DFT results

Calculations on MoOCl4 adsorbed on amorphous HfO2 with 6.7 F per nm² (1.19 nm² cell) with HSE06-D3(BJ)//r2SCAN+rVV10 (remark: not checked against measurements; one patch of a glass that a learned potential made; the slab has a lower form) yield a non-dissociative adsorption energy (negative if bound) of -1.79 eV.